Simulation summary

DFT-PBEsol run on Cu (Fm-3m, no. 225), step running along the [1-10] direction on the (110) facet, unreconstructed, one layer high, from the vicinal (5 5 -1) surface with terraces 8.9 Å wide, mean over the Cu atoms with 11 neighbours within 3.03 Å finished: displacement Δz from the ideal bulk site along the outward normal of the vicinal surface = 0.03 Å, mean bond strain with respect to the bulk crystal = -0.4 %, mean energy of the filled d states (EF set to zero) = -2.83 eV